Computed values

| Compound | Symmetry | Case | Theory | Result | experimental value |
|---|---|---|---|---|---|
| monoclinic CuHgF7 (copper mercury fluoride) | C2/c | - | DFT-r2SCAN | crystal density 4.68 g cm⁻³; formation energy with respect to competing phases 92 meV atom⁻¹; cohesive energy per atom 2.41 eV atom⁻¹ | - |
| Sc3O5 | P1 | - | DFT-r2SCAN | crystal density 3.65 g cm⁻³; formation energy with respect to competing phases 98 meV atom⁻¹; cohesive energy per atom 6.81 eV atom⁻¹ | - |
| cubic Cu3ZnO4 (copper zinc oxide) | P-43n | - | DFT-r2SCAN | crystal density 6.60 g cm⁻³; formation energy with respect to competing phases 60 meV atom⁻¹; cohesive energy per atom 3.99 eV atom⁻¹ | - |
| tetragonal Ba2Zn5Mn2As2Te4Se2 | P-4m2 | - | r²SCAN+rVV10 | crystal density 5.69 g cm⁻³; formation energy with respect to competing phases 43 meV atom⁻¹; cohesive energy per atom 3.32 eV atom⁻¹ | - |
| rhombohedral NdTi5Sb (neodymium titanium antimonide) | R3m | - | DFT-r2SCAN | crystal density 5.54 g cm⁻³; formation energy with respect to competing phases 37 meV atom⁻¹; N(EF) 0.52 per eV per atom | - |
| orthorhombic Cs2NiO3 (cesium nickel oxide) | Cmcm | - | DFT-r2SCAN | crystal density 4.65 g cm⁻³; formation energy with respect to competing phases 63 meV atom⁻¹; cohesive energy per atom 3.64 eV atom⁻¹ | - |
| trigonal BaSnGe (barium tin germanide) | P-3m1 | - | DFT-r2SCAN | crystal density 5.70 g cm⁻³; formation energy with respect to competing phases 18 meV atom⁻¹; cohesive energy per atom 3.70 eV atom⁻¹; N(EF) 0.05 per eV per atom | - |
| monoclinic Ti3Te7 (titanium telluride) | P2_1/m | - | r²SCAN+rVV10 | crystal density 5.93 g cm⁻³; formation energy with respect to competing phases 38 meV atom⁻¹; cohesive energy per atom 3.94 eV atom⁻¹; N(EF) 0.42 per eV per atom | - |
| trigonal Ti-Pd-Zn compound TiPd3Zn2 | P-3m1 | - | DFT-r2SCAN | crystal density 9.52 g cm⁻³; formation energy with respect to competing phases 63 meV atom⁻¹; cohesive energy per atom 3.88 eV atom⁻¹; N(EF) 0.68 per eV per atom | - |
| rhombohedral GeTe | R3m | - | vdW-DF-cx | crystal density 4.62 g cm⁻³; formation energy with respect to competing phases 187 meV atom⁻¹ | GeTe (rhombohedral, R3m): density 6.19 g/cm³ |
| trigonal K-Rh compound K3Rh2 | P3 | - | DFT-r2SCAN | crystal density 2.16 g cm⁻³; formation energy with respect to competing phases 37 meV atom⁻¹; cohesive energy per atom 2.65 eV atom⁻¹; N(EF) 0.92 per eV per atom | - |
| tetragonal Ag3B2 (silver boride) | P4/mbm | - | DFT-r2SCAN | crystal density 8.70 g cm⁻³; formation energy with respect to competing phases 623 meV atom⁻¹; cohesive energy per atom 3.58 eV atom⁻¹; N(EF) 0.29 per eV per atom | - |
| orthorhombic InTi2RuO5 (indium titanium ruthenium oxide) | Pmma | no spin | r²SCAN+U | crystal density 5.54 g cm⁻³; N(EF) 0.201 per eV per atom | - |
| monoclinic DyZr3N2 (dysprosium zirconium nitride) | P2_1/c | - | DFT-r2SCAN | crystal density 7.43 g cm⁻³; formation energy with respect to competing phases 60 meV atom⁻¹; N(EF) 0.45 per eV per atom | - |
| monoclinic Al8TaNb7O32 (aluminum tantalum niobium oxide) | P2 | - | DFT-r2SCAN | crystal density 5.38 g cm⁻³; cohesive energy per atom 6.69 eV atom⁻¹ | - |
| orthorhombic Sc-Ti-Pt compound ScTiPt2 | Cmcm | - | DFT-r2SCAN | crystal density 11.63 g cm⁻³; formation energy with respect to competing phases 25 meV atom⁻¹; cohesive energy per atom 6.16 eV atom⁻¹; N(EF) 0.75 per eV per atom | - |
| monoclinic CrZrSe3F | C2/m | - | r²SCAN+rVV10 | crystal density 5.27 g cm⁻³; formation energy with respect to competing phases 48 meV atom⁻¹; cohesive energy per atom 4.86 eV atom⁻¹; N(EF) 0.03 per eV per atom | - |
| tetragonal Mg2Fe2SnGe (magnesium iron tin germanide) | P4mm | - | DFT-PBEsol | crystal density 5.78 g cm⁻³; formation energy with respect to competing phases 101 meV atom⁻¹; N(EF) 0.30 per eV per atom | - |
| monoclinic Al3NTe3 | Cm | - | r²SCAN+rVV10 | crystal density 4.29 g cm⁻³; formation energy with respect to competing phases 105 meV atom⁻¹; cohesive energy per atom 4.11 eV atom⁻¹ | - |
| Mn8Co16Si7As | Fm-3m | - | DFT-r2SCAN | crystal density 7.81 g cm⁻³; formation energy with respect to competing phases 5 meV atom⁻¹; cohesive energy per atom 4.74 eV atom⁻¹; N(EF) 0.25 per eV per atom | - |
| monoclinic Fe4SnSe3S2 | P2_1/m | - | r²SCAN+rVV10 | crystal density 4.97 g cm⁻³; formation energy with respect to competing phases 61 meV atom⁻¹; cohesive energy per atom 4.14 eV atom⁻¹; N(EF) 0.11 per eV per atom | - |
| monoclinic W3SiN5 | C2/m | - | DFT-r2SCAN | crystal density 11.33 g cm⁻³; formation energy with respect to competing phases 62 meV atom⁻¹; cohesive energy per atom 6.52 eV atom⁻¹; N(EF) 0.14 per eV per atom | - |
| tetragonal Mn4AlSnGe (manganese aluminum tin germanide) | P4/nmm | - | DFT-r2SCAN | crystal density 6.64 g cm⁻³; formation energy with respect to competing phases 65 meV atom⁻¹; cohesive energy per atom 3.50 eV atom⁻¹; N(EF) 0.46 per eV per atom | - |
| antiperovskite MgCo3C | - | - | DFT-r2SCAN | crystal density 6.62 g cm⁻³; formation energy with respect to competing phases 53 meV atom⁻¹; cohesive energy per atom 4.65 eV atom⁻¹; N(EF) 0.38 per eV per atom | - |
| orthorhombic Ta4Si (tantalum silicide) | Cmcm | - | DFT-r2SCAN | crystal density 14.43 g cm⁻³; formation energy with respect to competing phases 115 meV atom⁻¹; cohesive energy per atom 7.57 eV atom⁻¹; N(EF) 0.75 per eV per atom | - |
| monoclinic Mg2Ta13Sb20 (magnesium tantalum antimonide) | C2/m | no spin | r²SCAN+rVV10 | crystal density 10.44 g cm⁻³; cohesive energy per atom 4.95 eV atom⁻¹; N(EF) 0.253 per eV per atom | - |
| TaCo | Pm-3m | no spin | DFT-r2SCAN | crystal density 14.25 g cm⁻³; cohesive energy per atom 6.26 eV atom⁻¹; N(EF) 1.433 per eV per atom | - |
| monoclinic Th-Tc-Co compound Th2TcCo3 | C2/m | - | DFT-r2SCAN | crystal density 11.79 g cm⁻³; formation energy with respect to competing phases 72 meV atom⁻¹; cohesive energy per atom 5.44 eV atom⁻¹; N(EF) 0.68 per eV per atom | - |
| tetragonal MgMoO (magnesium molybdenum oxide) | P4/mmm | - | DFT-r2SCAN | crystal density 6.40 g cm⁻³; formation energy with respect to competing phases 230 meV atom⁻¹; cohesive energy per atom 5.15 eV atom⁻¹; N(EF) 0.28 per eV per atom | - |
| rhombohedral LaHf3As4 (lanthanum hafnium arsenide) | R-3m | - | r²SCAN+rVV10 | crystal density 9.26 g cm⁻³; formation energy with respect to competing phases 32 meV atom⁻¹; cohesive energy per atom 5.87 eV atom⁻¹; N(EF) 0.33 per eV per atom | - |
| tetragonal Ga3SbAs2 | I-4m2 | - | r²SCAN+rVV10 | crystal density 5.45 g cm⁻³; formation energy with respect to competing phases 30 meV atom⁻¹; cohesive energy per atom 3.33 eV atom⁻¹ | - |
| rhombohedral Y-Sc-Ni-Bi compound Y2ScNi2Bi5 | R-3m | - | r²SCAN+rVV10 | crystal density 8.97 g cm⁻³; formation energy with respect to competing phases 141 meV atom⁻¹; cohesive energy per atom 4.08 eV atom⁻¹; N(EF) 0.17 per eV per atom | - |